Calculated properties

formula; case; method; remark; result
a-Ga2O3; "O atom (bonded to 3 Ga; 3.61 Å from the defect) (the lower in coupling of 2 such) at interstitial H (charge -1; as a hydroxyl; nearest metals Ga at 2.3 Å, Ga at 2.5 Å, Ga at 2.7 Å, Ga at 2.8 Å and Ga at 3.0 Å)"; HSE06 on r²SCAN geometries; "such values missed their lab check; a learned potential made the glass; metals trap two of the electrons; includes a lasting rearrangement of the glass"; ¹⁷O quadrupolar coupling constant C_Q 4.93 MHz
aqueous H2SO5 oxidation of the Si-C bond in a Si(OH)F2-CH3 cluster representing low-k SiCOH; 3 further explicit waters, etchant at 1 mol/L, its parts already together, multistep oxidation; r²SCAN-D4/SMD//B3LYP-D4; "this method missed its lab check; B3LYP-D4 and ωB97M-V disagree, so the saddle may be misplaced"; "overall free-energy barrier ΔG‡ (25 °C, largest climb from the reactants or any earlier minimum) 80.2 kJ/mol; log10 of the pseudo-first-order Eyring rate constant per bond in s⁻¹ at 25 °C and 1 mol/L preassociated etchant -1.3"